formula  space group  system  functional  result
Li2Cu  No. 123  on the lattice of Ag2Cu  r2SCAN-L  density of states within about 0.2 eV of the Fermi level 0.380 states/eV per atom
La2CdCu  P4/mmm  -  GAM  density of states within about 0.2 eV of the Fermi level 1.439 states/eV per atom; mean Fermi velocity 2.302 10⁵ m/s
Sc4ZrRh  P4/mmm  -  r2SCAN meta-GGA  density of states within about 0.2 eV of the Fermi level 1.161 states/eV per atom; Drude plasma energy (mean over directions) 2.947 eV; Drude plasma energy (in the basal plane) 3.333 eV; Drude plasma energy (along c) 1.959 eV; resistivity times mean free path, ρλ (mean over directions) 15.54 10⁻¹⁶ Ω m²; resistivity times mean free path, ρλ (in the basal plane) 12.66 10⁻¹⁶ Ω m²
Si5C2Ge3  R3m  at 8 GPa  GFN1-xTB (tight binding)  density of states within about 0.2 eV of the Fermi level 0.141 states/eV per atom
ZrNbP  I4/mmm  -  DFT (PBEsol)  density of states within about 0.2 eV of the Fermi level 0.524 states/eV per atom; shear modulus (Hill average) 72.12 GPa; Young's modulus (Hill average) 190.7 GPa; elastic constant C11 225.7 GPa; elastic constant C12 190.4 GPa; elastic constant C13 107.1 GPa
WAuNi2  No. 119  -  vdW-DF3-opt2  density of states within about 0.2 eV of the Fermi level 0.814 states/eV per atom; mean Fermi velocity 2.593 10⁵ m/s
Y3CdAl3Ge2  No. 189  -  HSE03  density of states within about 0.2 eV of the Fermi level 0.300 states/eV per atom
ordered LaCuGe0.5Sn0.5  No. 187  -  HSE06 hybrid DFT  density of states within about 0.2 eV of the Fermi level 0.196 states/eV per atom
PtH2Br2  No. 65  -  TASK  density of states within about 0.2 eV of the Fermi level 0.147 states/eV per atom
TiIr7  No. 225  -  HSE06 hybrid DFT  density of states within about 0.2 eV of the Fermi level 0.680 states/eV per atom
Ti2W3C2N3  P3m1  -  DFT (PBEsol)  density of states within about 0.2 eV of the Fermi level 0.461 states/eV per atom; spin polarisation near the Fermi level -1.65 %; shear modulus (Hill average) 216.6 GPa; Young's modulus (Hill average) 535.1 GPa; elastic constant C11 628.2 GPa; elastic constant C12 219.4 GPa
KAg2  No. 74  on the lattice of KIn2  HSE06 hybrid DFT  density of states within about 0.2 eV of the Fermi level 0.331 states/eV per atom
Lu2PdAg  P4/mmm  on the lattice of Y2PdAg  BLYP+U  density of states within about 0.2 eV of the Fermi level 0.733 states/eV per atom
D022 VAl3  -  +1% biaxial strain in the (110) plane  HSE06 hybrid DFT  density of states within about 0.2 eV of the Fermi level 0.143 states/eV per atom; energy relative to the unstrained cell 2.992 meV/atom; mean in-plane stress, positive in tension 3.272 GPa
ZrMg2Ga  No. 139  on the lattice of ZrIn2Ga  DFT (PBEsol)  density of states within about 0.2 eV of the Fermi level 1.045 states/eV per atom; mean Fermi velocity 3.173 10⁵ m/s
PtZnIn  No. 216  -  DFT (PBEsol)  density of states within about 0.2 eV of the Fermi level 0.396 states/eV per atom; mean Fermi velocity 10.28 10⁵ m/s; shear modulus (Hill average) 16.82 GPa; Young's modulus (Hill average) 48.08 GPa; elastic constant C11 133.8 GPa; elastic constant C12 103.8 GPa